First-principles data

compound & space group & case & method & ionization energy [eV] \\
\hline
Ag1 Cu1 I2 & I4̄2d, No. 122 & (110) slab & r²SCAN & 5.47 \\